Computed values

Formula  Symmetry  System  Functional  Remark  Result
TiN (titanium mononitride)  Fm-3m  suspended (111)-oriented film, 0.37 nm in thickness,, 3 atomic layers, both faces Ti-terminated  r²SCAN  not checked against measurements; magnetic here, unlike the bulk, perhaps spuriously  energy per atom relative to the bulk crystal at 0 K (excess atoms referenced to Ti metal) 0.617 eV per atom; E_excess/A_nominal at 0 K (surplus atoms vs. metallic Ti) 1.91 J m⁻²
Ag  Fm-3m  free-standing 0.95 nm thick (111) film, 4 atomic layers  RPBE on rescaled r2SCAN geometries  not checked against measurements  energy per atom relative to the bulk crystal at 0 K 0.131 eV per atom; excess energy normalized by the nominal surface area at 0 K 0.55 J m⁻²
Al (aluminum)  Fm-3m  isolated [111] nanowire with a diameter of 1.27 nm, made, 55 atoms per repeat  PBEsol on rescaled r2SCAN geometries  not checked against measurements  energy per atom relative to the bulk crystal at 0 K 0.376 eV per atom; excess energy normalized by the nominal surface area at 0 K 1.19 J m⁻²
Al₃Sc (scandium trialuminide)  Pm-3m  isolated [111] nanowire with a diameter of 1.31 nm, made, 56 atoms per repeat, as Al42Sc14  r²SCAN  not checked against measurements  energy per atom relative to the bulk crystal at 0 K 0.532 eV per atom; excess energy normalized by the nominal surface area at 0 K 1.64 J m⁻²
RuAl (ruthenium aluminide)  Pm-3m  suspended (110)-oriented film, 1.9 nm in thickness,, 9 atomic layers  RPBE on rescaled r2SCAN geometries  not checked against measurements  energy per atom relative to the bulk crystal at 0 K 0.186 eV per atom; excess energy normalized by the nominal surface area at 0 K 2.08 J m⁻²
Co (cobalt)  P6₃/mmc  isolated [2-1-10] nanowire with a diameter of 0.87 nm, made, 14 atoms per repeat  RPBE on rescaled PBEsol geometries  not checked against measurements  energy per atom relative to the bulk crystal at 0 K 0.692 eV per atom; excess energy normalized by the nominal surface area at 0 K 2.21 J m⁻²
Ir-Al compound IrAl  Pm-3m  suspended (100)-oriented film, 1.05 nm in thickness,, 7 atomic layers, both faces Al-terminated  PBEsol on rescaled r2SCAN geometries  not checked against measurements  energy per atom relative to the bulk crystal at 0 K (excess atoms referenced to Al metal) 0.281 eV per atom; E_excess/A_nominal at 0 K (surplus atoms vs. metallic Al) 1.76 J m⁻²
NiSi2  Fm-3m  free-standing 1.97 nm diameter [110] nanowire, 89 atoms per repeat, as Ni30Si59  PBEsol on rescaled r2SCAN geometries  not checked against measurements  energy per atom relative to the bulk crystal at 0 K (excess atoms referenced to Ni metal) 0.251 eV per atom; E_excess/A_nominal at 0 K (surplus atoms vs. metallic Ni) 1.52 J m⁻²
VSi₂ (vanadium disilicide)  P6₂22  suspended (0001)-oriented film, 0.21 nm in thickness,, 1 atomic layer  r²SCAN  not checked against measurements; magnetic here, unlike the bulk, perhaps spuriously  energy per atom relative to the bulk crystal at 0 K 1.468 eV per atom; excess energy normalized by the nominal surface area at 0 K 1.98 J m⁻²
CoAl  Pm-3m  free-standing 1.22 nm thick (111) film, 15 atomic layers, both faces Al-terminated  RPBE on rescaled PBEsol geometries  not checked against measurements  energy per atom relative to the bulk crystal at 0 K (excess atoms referenced to Al metal) 0.197 eV per atom; E_excess/A_nominal at 0 K (surplus atoms vs. metallic Al) 1.65 J m⁻²
Au (gold)  Fm-3m  suspended (100)-oriented film, 1.86 nm in thickness,, 9 atomic layers  RPBE on rescaled r2SCAN geometries  not checked against measurements  energy per atom relative to the bulk crystal at 0 K 0.080 eV per atom; excess energy normalized by the nominal surface area at 0 K 0.65 J m⁻²
Nb (niobium metal)  Im-3m  isolated [100] nanowire with a diameter of 0.79 nm, made, 9 atoms per repeat  RPBE on rescaled r2SCAN geometries  not checked against measurements  energy per atom relative to the bulk crystal at 0 K 1.235 eV per atom; excess energy normalized by the nominal surface area at 0 K 2.12 J m⁻²